DFT results

With DFT (PBE), we obtain for rhombohedral YInN2 (R-3m) an elastic constant C13 of 81.00 GPa, an elastic constant C33 of 284.4 GPa, an elastic constant C44 of 60.91 GPa, a Poisson's ratio (Hill average) of 0.290, a longitudinal speed of sound in a polycrystal of 6.098 km/s and a transverse speed of sound in a polycrystal of 3.316 km/s.

With DFT (PBEsol), we obtain for YGaN2 (P3m1) an elastic constant C13 of 104.9 GPa, an elastic constant C33 of 204.0 GPa, an elastic constant C44 of 26.56 GPa, a Poisson's ratio (Hill average) of 0.366, a longitudinal speed of sound in a polycrystal of 5.871 km/s and a transverse speed of sound in a polycrystal of 2.700 km/s.

With DFT (PBEsol), we obtain for rhombohedral La2PbTiO6 (R-3) an elastic constant C13 of 43.47 GPa, an elastic constant C33 of 146.1 GPa, an elastic constant C44 of 32.24 GPa, a Poisson's ratio (Hill average) of 0.322, a longitudinal speed of sound in a polycrystal of 4.743 km/s and a transverse speed of sound in a polycrystal of 2.432 km/s.

Calculations on rhombohedral cadmium zirconate (R3c) with vdW-DF2 yield an elastic constant C13 of 96.44 GPa, an elastic constant C33 of 178.6 GPa, an elastic constant C44 of 62.23 GPa, a Poisson's ratio (Hill average) of 0.309, a longitudinal speed of sound in a polycrystal of 6.195 km/s and a transverse speed of sound in a polycrystal of 3.259 km/s.

Calculations on rhombohedral ordered Cd0.25Zn0.75S0.25Se0.75 (R3m) with DFT (PBEsol) yield an elastic constant C13 of 42.10 GPa, an elastic constant C33 of 110.5 GPa, an elastic constant C44 of 21.66 GPa, a Poisson's ratio (Hill average) of 0.328, a longitudinal speed of sound in a polycrystal of 4.318 km/s and a transverse speed of sound in a polycrystal of 2.183 km/s.

Calculations on hexagonal RbSr2AsI2 (P-6m2) with DFT (PBE) yield an elastic constant C13 of 9.61 GPa, an elastic constant C33 of 45.00 GPa and an elastic constant C44 of 11.54 GPa.

With DFT (PBE), we obtain for NiAs-type platinum monobismuthide an elastic constant C13 of 76.64 GPa, an elastic constant C33 of 195.3 GPa, an elastic constant C44 of 30.11 GPa, a Poisson's ratio (Hill average) of 0.373, a longitudinal speed of sound in a polycrystal of 3.211 km/s and a transverse speed of sound in a polycrystal of 1.447 km/s.

With DFT (PBE), we obtain for rhombohedral TiVC (R3m) an elastic constant C13 of 110.9 GPa, an elastic constant C33 of 247.8 GPa, an elastic constant C44 of 18.77 GPa, a Drude plasma energy (mean over directions) of 4.119 eV, a Drude plasma energy (in the basal plane) of 3.976 eV and a Drude plasma energy (along c) of 4.389 eV.

With DFT (PBEsol), we obtain for tetragonal ZrTaC2 (P4/mmm) an elastic constant C13 of 112.8 GPa, an elastic constant C33 of 665.3 GPa, an elastic constant C44 of 186.3 GPa, a Poisson's ratio (Hill average) of 0.205, a longitudinal speed of sound in a polycrystal of 7.386 km/s and a transverse speed of sound in a polycrystal of 4.497 km/s.

With DFT (PBE), we obtain for CSi7 (I-42m) an elastic constant C13 of 70.93 GPa, an elastic constant C33 of 182.6 GPa, an elastic constant C44 of 91.75 GPa, a Poisson's ratio (Hill average) of 0.216, a Vickers hardness (empirical estimate) of 11.45 GPa and a longitudinal speed of sound in a polycrystal of 9.162 km/s.

Calculations on rhombohedral ordered ScIn0.5Al0.5O3 (R3) with DFT (PBE) yield an elastic constant C13 of 107.0 GPa, an elastic constant C33 of 256.6 GPa, an elastic constant C44 of 74.72 GPa, a Poisson's ratio (Hill average) of 0.307, a longitudinal speed of sound in a polycrystal of 7.656 km/s and a transverse speed of sound in a polycrystal of 4.040 km/s.

With DFT-LDA, we obtain for trigonal PbGe3 (P3m1) an elastic constant C13 of 27.20 GPa, an elastic constant C33 of 127.0 GPa and an elastic constant C44 of 29.64 GPa.

With DFT-LDA, we obtain for tetragonal ZnGaAlSe4 (I-4) an elastic constant C13 of 37.06 GPa, an elastic constant C33 of 75.32 GPa, an elastic constant C44 of 39.75 GPa, a Poisson's ratio (Hill average) of 0.249, a longitudinal speed of sound in a polycrystal of 4.162 km/s and a transverse speed of sound in a polycrystal of 2.406 km/s.

With DFT (PBE), we obtain for SrAl2HfO6 (P4/mmm) an elastic constant C13 of 106.4 GPa, an elastic constant C33 of 350.2 GPa, an elastic constant C44 of 141.6 GPa, a Poisson's ratio (Hill average) of 0.224, a longitudinal speed of sound in a polycrystal of 7.390 km/s and a transverse speed of sound in a polycrystal of 4.408 km/s.

With DFT (PBE), we obtain for tetragonal TaW2 (I4/mmm) an elastic constant C13 of 181.2 GPa, an elastic constant C33 of 421.7 GPa, an elastic constant C44 of 113.9 GPa, a Poisson's ratio (Hill average) of 0.305, a longitudinal speed of sound in a polycrystal of 4.843 km/s and a transverse speed of sound in a polycrystal of 2.566 km/s.

Calculations on hexagonal ordered Mg0.75Zn0.25Se (P-6m2) with DFT (PBEsol) yield an elastic constant C13 of 32.84 GPa, an elastic constant C33 of 84.15 GPa and an elastic constant C44 of 25.95 GPa.

With DFT (PBE), we obtain for tetragonal B4Sb2AsP (P-42m) an elastic constant C13 of 62.46 GPa, an elastic constant C33 of 235.2 GPa, an elastic constant C44 of 120.3 GPa, a Poisson's ratio (Hill average) of 0.159, a Vickers hardness (empirical estimate) of 15.72 GPa and a longitudinal speed of sound in a polycrystal of 6.975 km/s.

Calculations on PdSe (P42/mmc) with r2SCAN meta-GGA yield an elastic constant C13 of 89.70 GPa, an elastic constant C33 of 194.5 GPa, an elastic constant C44 of 7.69 GPa, a Poisson's ratio (Hill average) of 0.427, a longitudinal speed of sound in a polycrystal of 3.915 km/s and a transverse speed of sound in a polycrystal of 1.398 km/s.

Calculations on In2ClI (P4/mmm) with DFT (PBE) yield an elastic constant C13 of 6.94 GPa, an elastic constant C33 of 32.42 GPa, an elastic constant C44 of 2.91 GPa and a Poisson's ratio (Hill average) of 0.333.

Calculations on hexagonal ordered Hg0.5Zn0.5S (P6_3mc) with DFT (PBEsol) yield an elastic constant C13 of 48.67 GPa, an elastic constant C33 of 123.3 GPa, an elastic constant C44 of 20.82 GPa, a Poisson's ratio (Hill average) of 0.348, a longitudinal speed of sound in a polycrystal of 3.954 km/s and a transverse speed of sound in a polycrystal of 1.909 km/s.

With DFT (PBEsol), we obtain for trigonal Al5GaN6 (P31m) an elastic constant C13 of 103.7 GPa, an elastic constant C33 of 368.4 GPa, an elastic constant C44 of 106.4 GPa, a Poisson's ratio (Hill average) of 0.255, a Vickers hardness (empirical estimate) of 17.74 GPa and a longitudinal speed of sound in a polycrystal of 9.735 km/s.

Calculations on tetragonal ordered Zr0.5Ti0.5N (P4/mmm) with DFT-LDA yield an elastic constant C13 of 113.8 GPa, an elastic constant C33 of 639.3 GPa, an elastic constant C44 of 143.4 GPa, a Poisson's ratio (Hill average) of 0.241, a longitudinal speed of sound in a polycrystal of 8.963 km/s and a transverse speed of sound in a polycrystal of 5.237 km/s.

Calculations on tetragonal Ag2ZnSiSe4 (I-4) with DFT (PBEsol) yield an elastic constant C13 of 53.49 GPa, an elastic constant C33 of 71.14 GPa, an elastic constant C44 of 20.56 GPa, a Poisson's ratio (Hill average) of 0.371, a longitudinal speed of sound in a polycrystal of 3.921 km/s and a transverse speed of sound in a polycrystal of 1.777 km/s.

Calculations on hexagonal ordered In0.5Ga0.5S0.5Se0.5 (P-6m2) with rVV10 yield an elastic constant C13 of 12.91 GPa, an elastic constant C33 of 40.86 GPa, an elastic constant C44 of 8.27 GPa and a Poisson's ratio (Hill average) of 0.280.

Calculations on SnSi2C3 (P3m1) with DFT (PBE) yield an elastic constant C13 of 58.69 GPa, an elastic constant C33 of 430.3 GPa and an elastic constant C44 of 112.2 GPa.

Calculations on tetragonal VNbC2 (P4/mmm) (on the lattice of TaNbC2) with DFT (PBEsol) yield an elastic constant C13 of 88.24 GPa, an elastic constant C33 of 472.3 GPa, an elastic constant C44 of 160.9 GPa, a Poisson's ratio (Hill average) of 0.187, a longitudinal speed of sound in a polycrystal of 8.416 km/s and a transverse speed of sound in a polycrystal of 5.224 km/s.

Calculations on TiSi4C5 (R3m) with GFN1-xTB (tight binding) yield an elastic constant C13 of 95.97 GPa, an elastic constant C33 of 354.1 GPa, an elastic constant C44 of 68.47 GPa, a Poisson's ratio (Hill average) of 0.282, a longitudinal speed of sound in a polycrystal of 9.982 km/s and a transverse speed of sound in a polycrystal of 5.497 km/s.

With PBE+D3(BJ), we obtain for trigonal ordered AlSe0.75S0.25 (P3m1) an elastic constant C13 of 9.48 GPa, an elastic constant C33 of 36.99 GPa and an elastic constant C44 of 8.47 GPa.

Calculations on rhombohedral ordered AlSe0.5S0.5 (R3m) with optB88-vdW yield an elastic constant C13 of 9.74 GPa, an elastic constant C33 of 34.18 GPa and an elastic constant C44 of 7.76 GPa.

With revPBE, we obtain for Al2AsSb (P-4m2) an elastic constant C13 of 38.82 GPa, an elastic constant C33 of 85.77 GPa, an elastic constant C44 of 41.67 GPa, a Poisson's ratio (Hill average) of 0.246, a Vickers hardness (empirical estimate) of 5.022 GPa and a longitudinal speed of sound in a polycrystal of 5.085 km/s.

With r2SCAN meta-GGA, we obtain for tetragonal Pb3Si (P-4m2) an elastic constant C13 of 30.76 GPa, an elastic constant C33 of 48.21 GPa, an elastic constant C44 of 13.09 GPa, a Poisson's ratio (Hill average) of 0.360, a longitudinal speed of sound in a polycrystal of 2.610 km/s and a transverse speed of sound in a polycrystal of 1.221 km/s.

Calculations on MoRu2Co (P4/mmm) (on the lattice of NbRu2Co) with DFT (PBE) yield an elastic constant C13 of 181.8 GPa, an elastic constant C33 of 357.9 GPa, an elastic constant C44 of 178.1 GPa, a largest spin moment on one atom of 0.000 μB, a Poisson's ratio (Hill average) of 0.255 and a longitudinal speed of sound in a polycrystal of 6.338 km/s.